First-principles data

We ran r2SCAN on YSc2O4 (space group Cmcm) and found that its energy of formation is -3.65 eV/atom.
When Nb3Sc2Si3 (space group P63/mcm) is calculated with r2SCAN, the density is 5.54 g/cm³, the cohesive energy is 5.73 eV/atom and the states at Fermi level is 0.889 per eV per atom.
When MnMo2Se4 (space group C2/m) is calculated with r2SCAN+rVV10, the density is 6.87 g/cm³, the energy above competing phases is 78 meV/atom and the cohesive energy is 4.41 eV/atom.
We ran r2SCAN on O in an interstitial position in CoFe7 (space group Im-3m) and found that its volume that one added O atom takes up is 9.0 Å³ and its change of the cell's net moment with one O atom added is 1.49 μB.
When SnHgCu2TeSe3 (space group Cm) is calculated with HSE06, the computed band gap is 0.29 eV.
When Sr2Ge (distrontium germanide) (space group Pnma) is calculated with HSE06+D3, the energy of formation is -0.67 eV/atom.
We ran r2SCAN on a neutral vacant N site in TiMgN2 (space group R32) and found that its change of the net moment by a vacancy is 0.00 μB.
When Hg2CuBSe4 (space group I-42m) is calculated with r2SCAN+rVV10, the volume is 22.4 Å³/atom.